Task: estimate the B3LYP result for ZrSnS3 in Pnma (remark: it relaxed far from the starting structure; the highest of several in any direction).
Answer: LO(Γ) frequency 330 cm⁻¹

Task: estimate the LDA result for scheelite-type MoO<sub>4</sub>Sr (remark: the highest of several in any direction).
Answer: LO(Γ) frequency 919 cm⁻¹